Calculated properties

When Zn-Si co-doped wurtzite AlN with 16.7% Zn and 16.7% Si on the cation sites ((0001) layer biaxially strained by -1%, one Al32Zn8Si8N48 quasirandom cell, no configurational averaging) is calculated with r²SCAN (remark: the same calculation in r2SCAN+rVV10 missed its lab check), the thickness-extensional coupling factor squared, k_t² is 2.7 %.
We ran r²SCAN on fluorine substituting for oxygen in amorphous InGaZnO4 (on the O site with neighbors In (2.06 Å), Zn (2.16 Å), In (2.21 Å) and In (2.24 Å) in the pristine host) (remark: a learned potential made the glass; not checked against measurements; one site in one model) and found that its V_O filling energy per ½F2 (charge 0 vacant, +1 occupied, εF at the CBM, negative if energy is released) is -4.57 eV and its V_O filling energy per ½F2 (charge +2 vacant, +1 occupied, εF at the CBM, negative if energy is released) is -5.03 eV.
We ran rev-vdW-DF2 on the band of the symmetric C-H stretch of CH3 bonded to O (2 modes per cell) at the reacting site after the step O-H* + Si(nPr)(OMe)3 → O-Si(nPr)(OMe)2* + MeOH on a-SiO2 surface at a coverage of 4.1 OH/nm² (slab model with a cell area of 1.5 nm²) (remark: such values missed their lab check in r2SCAN+rVV10; one small patch, and a learned potential made the glass; the product may have lower forms) and found that its intensity-weighted band center in the harmonic approximation is 2931 cm^-1.
We ran r2SCAN on r2SCAN+rVV10 geometries on a Cl atom (bonded to 3 Ru of the surface) of the adsorbed product of the step WCl5 → WCl4* + Cl* on bare Ru(0001) (coverage 0.99 per nm²) (remark: the product may have lower forms) and found that its ground-state q_Bader(Cl) is -0.46 e, its Bader charge of Cl with the core hole (hole charge included) is -0.02 e and its Bader electron gain ΔN of the adsorbate in response to core ionization (overestimates the transferred charge) is 0.64.
When the etch step (*C)3Si(OH) + H2O(g) + H2O(g) → (*C)2Si(OH)2 + *CH + H2O(g) (H2O breaking the Si-C back bond, with a second H2O as the proton's relay) on OH-terminated 4H-SiC(0001) (one OH per surface Si atom) (lateral cell size: 0.98 nm²) is calculated with rev-vdW-DF2//r2SCAN+rVV10 (remark: not checked against measurements; a better way to the gas may need less; on the hexagonally stacked one of this polytype's two terraces), the desorption energy E_des of the volatile product is 0.50 eV.
When the (10-11) surface of WAl5 (space group P6322) (outer planes as cut: Al/Al/Al/Al at depths of 0.0/0.3/0.6/1.0 Å, number 3 by rising energy of 3 such terminations, which differ deeper down) is calculated with optB88-vdW//rev-vdW-DF2 (remark: not checked against measurements), the surface energy (at mid-range chemical potentials) is 1.45 J/m^2.
When an inhibitor layer of pyridine (bound by pyridine → pyridine*) on amorphous HfO2 with 6.7×10¹⁴ OH/cm² (1.19 nm² periodic slab model) is calculated with HSE06-D3(BJ)//r2SCAN+rVV10 (remark: r2SCAN+rVV10 missed its lab check on layers' densities and losses; one patch of a glass that a learned potential made; this layer may not form), the reaction energy per added molecule from 0 to 0.8 per nm² is -1.48 eV.
When the gas-phase dissociative ionization e⁻ + HfCl3(OtBu) → HfCl2(OtBu)⁺ + Cl + 2 e⁻ is calculated with ωB97M-V//ωB97X-D3(BJ) (remark: not checked against measurements), the minimum energy thermochemically required for the reaction at 0 K is 12.25 eV.
We ran rev-vdW-DF2 on the elementary step MoOBr* + * → MoBr* + O* on Mo(110) (remark: this method missed its lab check; further bonds break past the saddle) and found that its barrier height from the adsorbed reactant to the transition state is 0.35 eV.
When the aqueous cleavage of the Si-N bond of Si(NH2)2F-NHSiH3 (a cluster model of silicon nitride) by HF (2 further explicit waters, etchant at 1 mol/L, associative path) is calculated with LC-ωPBE-D3(BJ)/SMD//B3LYP-D4 (remark: this method missed its lab check; in ωB97M-V/SMD it lies below a neighboring minimum, so is no barrier from that side), the relative Gibbs energy of TS1 (Si-F formation, 25 °C, separated reactants taken as zero) is 22.9 kJ/mol and the relative Gibbs energy of the third transition state (hydrogen transfer, 25 °C, separated reactants = 0) is -36.8 kJ/mol.
We ran ωB97M-V//r2SCAN+rVV10 on tetrakis(dimethylamido)hafnium adsorbed on amorphous Si3N4 surface with 4.3 F atoms and 4.3 NH groups per nm² (1.16 nm² periodic slab model) (remark: not checked against measurements; one patch of a glass that a learned potential made; the slab has a lower form) and found that its adsorption energy for molecular (undissociated) adsorption, negative if favourable is -1.54 eV.
When a bismuth substitutional on aluminum in wurtzite AlN (space group No. 186) (neutral, averaged over directions) is calculated with HSE06 (partly with r2SCAN force constants) + T-matrix and Boltzmann transport (remark: the same calculation in r2SCAN missed its lab check), the phonon thermal conductivity at 300 K and a defect density of 1 × 10¹⁷ cm⁻³ is 335 W/m-K, the phononic thermal conductivity at 300 K with 1 × 10¹⁸ defects per cubic centimeter is 311 W/m-K, the 300 K lattice thermal conductivity at a defect density of 1E19 cm-3 is 233 W/m-K, the 300 K lattice thermal conductivity at a defect density of 1E20 cm-3 is 95.2 W/m-K and the phononic thermal conductivity at 300 K with 1 × 10²¹ defects per cubic centimetre is 21.7 W/m-K.
We ran ωB97M-V/SMD//B3LYP-D4 with no outer waters on the aqueous conversion of [Sn(C2H4O2)(OH)(H2O)2]⁺ (distorted seesaw, singlet, ligand bound by 1 carboxyl O, protonated at carboxyl O) to [Sn(C2H3O2)(H2O)2]⁺ (pyramidal, with the ion at the apex, singlet, ligand bound by 2 carboxyl O) (balanced by liquid water; ligand, in any protonation state: acetate) (remark: not checked against measurements) and found that its standard ΔG at 25 °C is -12.5 kJ/mol.
We ran one-shot HSE06 on r2SCAN+rVV10 orbitals and geometries on a free-standing (111) slab of polar orthorhombic (Pca21) ZrO2 with 8 cation layers (c as polar axis, F⁻ bound to the positive polar surface and F on O sites of the negative one, areal density 1 per 46 Å² each) (remark: not checked against measurements; the k-mesh can miss a band edge) and found that its ionisation potential at the positive polar surface is 7.89 eV, its ionization potential of the negatively polarized surface is 7.60 eV, its electron affinity (EA) on the face with positive polarisation charge is 2.55 eV, its Eea (negatively polarised face) is 2.26 eV and its theoretical VBM–CBM gap (counting any surface states) is 5.34 eV.
When the gas-phase DI channel e⁻ + SiHBr2 → 2e⁻ + SiHBr⁺ + Br is calculated with B2GP-PLYP-D3(BJ)//ωB97X-D3(BJ) (remark: not checked against measurements), the minimum energy thermochemically required for the reaction at 0 K is 11.56 eV.
We ran ωB97M-V/SMD//B3LYP-D4 with no outer waters and a literature proton hydration energy on the formation of [MoO3(H3SiO4)]⁻ from [MoO2(H3SiO4)(OH)(H2O)2] in aqueous solution with release of 2 H2O and one H⁺ (ligand, in any protonation state: silicate) (remark: this method missed its lab check; the method's mean absolute error on like measurements is 4.1 log units) and found that its pKa value at 25 °C is -4.1 and its ΔG°_rxn(25 °C) is -23.2 kJ/mol.